DFT results

Formula  Space group  Case  expt.  Method  Remark  Result
RuPtNi$_{2}$  P4/mmm, #123  -  -  mBEEF  doubtful: it includes the strain energy of another functional's geometry  energy of formation 0.01 eV/atom
La$_{2}$PbI$_{2}$  P$\bar{3}$m1, #164  two-dimensional crystal, thickness 1 layer  -  optB86b-vdW  -  energy of formation -1.29 eV/atom
PtBi2  Pnnm  (001) surface, 10.4 Å film  -  r²SCAN  -  work function 4.47 eV
TaNb$_{2}$C$_{3}$  C2/m, #12  $\mathrm{Si_{C}}$ (site 1 of 2), 1 out of 18  -  r²SCAN  -  density of states within about 0.4 eV of the Fermi level 0.334 states/eV per atom
SrBe$_{2}$PAs  I4mm, #107  -  -  PBEsol  -  elastic Debye temperature 387.9 K
Ti3MoIr  Cmcm  (001) surface, 4.4 Å film  -  r2SCAN+SOC  -  work function 4.33 eV
TaSn2SSe5  Cm  -  -  r2SCAN+D3(BJ)  -  energy of formation -0.61 eV/atom
Ta$_{3}$Ni$_{2}$ (110) surface  I4/mmm, #139  film thickness 6.7 Å  -  r2SCAN+rVV10  -  work function 4.68 eV
InAlBP3  Imm2  -  -  HSEsol  -  theoretical smallest direct gap 1.148 eV
B-tantalum pentoxide (001) surface  C2/c, #15  film thickness 13.4 Å  Ta2O5 (phase not stated): electron affinity 3.3 eV  HSE06  -  electron affinity 5.25 eV
TiPd$_{4}$Ni$_{3}$Ge$_{4}$ (001) surface  P$\bar{4}$2m, #111  film thickness 19.2 Å  -  r²SCAN  doubtful  surface energy 0.88 J/m2
CuIn$_{3}$ (010) surface  P2$_{1}$/m, #11  film thickness 3.9 Å  -  PBEsol  -  theoretical band gap 0.00 eV